Calculated properties

Formula & Space group & System & Method & Result \\
\hline
W$_{2}$Ti & #139 & - & DFT-r2SCAN & DOS near E$_{F}$ (about ±0.2 eV) 0.933 states/eV per atom; average v$_{F}$ 4.339 10⁵ m/s; unscreened plasma energy averaged over polarisation directions 6.112 eV; basal-plane Drude plasma energy ħω_p 6.811 eV; c-axis unscreened plasma energy 4.391 eV; orientation-averaged ρλ product 7.011 10⁻¹⁶ Ω m² \\
AlCu$_{2}$Mo & #216 & - & DFT-r2SCAN & DOS near E$_{F}$ (about ±0.2 eV) 0.464 states/eV per atom; average v$_{F}$ 4.279 10⁵ m/s; spin polarization near E$_{F}$ -12.89 %; largest local spin magnetic moment μ$_{spin}$ 1.452 μ_B \\
InRhLi$_{2}$ & #216 & - & vdW-DF-cx & DOS near E$_{F}$ (about ±0.2 eV) 0.363 states/eV per atom; average v$_{F}$ 7.418 10⁵ m/s \\
Ti$_{3}$Sb & #194 & - & LDA (VWN) & DOS near E$_{F}$ (about ±0.2 eV) 1.433 states/eV per atom \\
Cu$_{2}$KSe$_{2}$ & #139 & - & DFT-PBEsol & DOS near E$_{F}$ (about ±0.2 eV) 0.514 states/eV per atom; Hill-averaged shear modulus G$_{H}$ 15.85 GPa; VRH-averaged elastic modulus E 41.78 GPa; C$_{11}$ 72.23 GPa; C$_{12}$ 18.02 GPa; C$_{13}$ 31.78 GPa \\
Al$_{2}$Sr & #227 & on the lattice of LaAl2 & MS2 & DOS near E$_{F}$ (about ±0.2 eV) 0.455 states/eV per atom \\
CsCl-type ruthenium aluminide & - & - & DFT-r2SCAN & DOS near E$_{F}$ (about ±0.2 eV) 0.758 states/eV per atom; average v$_{F}$ 5.806 10⁵ m/s; unscreened plasma energy averaged over polarisation directions 8.025 eV; orientation-averaged ρλ product 5.553 10⁻¹⁶ Ω m² \\
Ga$_{3}$Ni$_{2}$ & #164 & - & DFT-r2SCAN & DOS near E$_{F}$ (about ±0.2 eV) 0.252 states/eV per atom; unscreened plasma energy averaged over polarisation directions 5.553 eV; basal-plane Drude plasma energy ħω_p 5.956 eV; c-axis unscreened plasma energy 4.643 eV; orientation-averaged ρλ product 13.21 10⁻¹⁶ Ω m²; resistivity–mean free path product in the basal plane 11.62 10⁻¹⁶ Ω m² \\